First-principles data

rearranged form of bare C54-TiSi2(001), after adsorbing 5.1 O per nm², lateral cell area of 1.57 nm² | r2SCAN+rVV10 (remark: a rebuilt layer, which a real surface needn't reach; from a provisional projection) | mean ICOHP of the intact back bonds to Si, Ti before the modification (surface Si bonded to 1 O of the added atoms): -3.04 eV | mean ICOHP of the intact back bonds to Si, Ti after the modification (surface Si bonded to 1 O of the added atoms): -2.42 eV